{"formula": "Sr3Cr3N8", "sg": "P-3m1, trigonal", "xc": "DFT (r2SCAN)", "cohesive energy (E_coh) [eV atom⁻¹]": 4.53}
{"formula": "TiMn3N", "sg": "P4/nmm, tetragonal", "xc": "DFT (r2SCAN)", "cohesive energy (E_coh) [eV atom⁻¹]": 4.55}
{"formula": "CuNi3O4", "sg": "I4/mmm", "xc": "DFT (r2SCAN)", "cohesive energy (E_coh) [eV atom⁻¹]": 4.63}
{"formula": "Sr3La2Al2O9", "sg": "I4/mmm, tetragonal", "xc": "DFT (r2SCAN)", "cohesive energy (E_coh) [eV atom⁻¹]": 6.25}
{"formula": "LiTiGe", "sg": "Cmcm, orthorhombic", "xc": "DFT (r2SCAN)", "cohesive energy (E_coh) [eV atom⁻¹]": 3.79}
{"formula": "Cs2NiSe4", "sg": "C2/m", "xc": "r2SCAN+rVV10", "cohesive energy (E_coh) [eV atom⁻¹]": 3.23}
{"formula": "Sc4Be3Ge4", "sg": "R3m, rhombohedral", "xc": "DFT (r2SCAN)", "cohesive energy (E_coh) [eV atom⁻¹]": 4.56, "N(E_F) [per eV per atom]": 0.417}
{"formula": "ordered Zr0.5Ti0.5", "sg": "P-6m2, hexagonal", "xc": "DFT (r2SCAN)", "cohesive energy (E_coh) [eV atom⁻¹]": 5.13}
{"formula": "hexagonal epsilon-NbN", "xc": "DFT (r2SCAN)", "cohesive energy (E_coh) [eV atom⁻¹]": 6.81, "N(E_F) [per eV per atom]": 0.285, "measured": "NbN (phase not stated): cohesive energy 7.51 eV per atom"}
{"formula": "LiCo3CrS5", "sg": "R-3m, rhombohedral", "xc": "DFT (r2SCAN)", "cohesive energy (E_coh) [eV atom⁻¹]": 4.19}
{"formula": "B2 CeHg", "xc": "DFT (r2SCAN)", "cohesive energy (E_coh) [eV atom⁻¹]": 2.61}
{"formula": "LaCoO3", "sg": "R-3c", "xc": "DFT (r2SCAN)", "cohesive energy (E_coh) [eV atom⁻¹]": 5.96}
{"formula": "NaMoO3", "sg": "R-3", "xc": "DFT (r2SCAN)", "cohesive energy (E_coh) [eV atom⁻¹]": 5.12}